Computed values

Ga2ScInO6 (R3), -1% biaxial strain in the (0001) plane by DFT-PBEsol => mean atomic volume 10.8 Å³ per atom
Sn2GeSi5 (Cm) by MACE-MPA-0 (machine-learned potential) => formation energy from the elements 0.12 eV/atom
Sn3SiC4 (P-43m) by PW91 (remark: doubtful: the k-points may have missed a band edge, or a crossing of bands) => me* 0.62 m0
antiperovskite MgCCo3 by MACE-MPA-0 (machine-learned potential) => formation energy from the elements -0.07 eV/atom
PbGeO3 (Pm-3m) by DFT-PBEsol (remark: doubtful) => near-Fermi-level density of states (DOS, window half-width ≈ 0.2 eV) 0.015 states/eV per atom
LaBi (Fm-3m) by DFT-PBEsol => density 8.205 g/cc, mean nearest-neighbour (NN) spacing 3.277 Å, cell parameter a 6.555 Å, mean Bi-site bond distance (CN = 6) 3.277 Å [expt.: a = 6.57 Å (NaCl type (B1))]
NaYAsBr (P4/mmm), -1% biaxial strain parallel to (001) by optB88-vdW => frequency of the lowest Γ-point optical mode (negative values denote imaginary frequencies) 63.90 1/cm
Ga-I, under uniaxial strain of -2% in the [010] direction by DFT (LDA) => frequency of the lowest Γ-point optical mode (negative values denote imaginary frequencies) 60.81 1/cm